DFT results

## ZrTaC2 in R-3m, (10-10) surface, 4.6 Å film
PET-OMat-S (machine-learned potential) results
specific surface energy: 3.45 J m-2